Calculated properties

At the DFT (r2SCAN) level, a thin (100)-oriented layer of GaZn₂AgS₄ (t_film ≈ 11 Å, surface ∥ parent {110}_tet, Te replacing the outermost S) shows an electron affinity χ of 4.23 eV.

At the DFT (r2SCAN) level, the (110) surface of SrCaO2 (space group P4/mmm) (17.4 Å film) shows an electron affinity χ of 0.75 eV.

At the DFT (r2SCAN) level, a free-standing 2D crystal of MoWO₆ (space group #6) (2-layer) (remark: doubtful) shows an electron affinity χ of 6.95 eV.

At the DFT (r2SCAN) level, a CoKCl₃(101̄0) slab (space group #194) (film 17.7 angstroms in thickness) shows an electron affinity χ of 3.97 eV.

At the TM level, the (010) surface of Ca2GaGeAs (space group P21/m) (4.1 Å film) shows an electron affinity χ of 2.34 eV.

At the DFT (r2SCAN) level, a neutral Br vacancy (next to 1 Ca and 2 Pb) in a sheet of CaPb2Br6 (27-atom cell) (remark: doubtful) shows an electron affinity χ of 4.27 eV.

According to hybrid DFT (HSE06), an AlCd₂AgS₄(100) slab (space group #121) (film 14.3 angstroms in thickness) has an electron affinity χ of 4.82 eV.

At the DFT (LDA) level, the (100) surface of RbAgO2 (space group Cmcm) (9.3 Å film) shows an electron affinity χ of 3.40 eV.

According to PBEsol+D3(BJ), the (010) surface of Ga3PAs2 (space group Cc) (17.8 Å film) has an electron affinity χ of 4.17 eV.

According to DFT (r2SCAN), a hexagonal perovskite CoRbCl₃(112̄0) slab (film 10.4 angstroms in thickness) (remark: doubtful: the run may have ended in a false, metastable or unconverged electronic or spin state) has an electron affinity χ of 4.83 eV.

According to hybrid DFT (HSE06), the (100) surface of SrCuSeF (space group P4/nmm) (8.0 Å film) has an electron affinity χ of 2.17 eV.

At the DFT (r2SCAN) level, a CrAgSrTe₃(010) slab (space group #11) (film 8.4 angstroms in thickness) shows an electron affinity χ of 4.51 eV.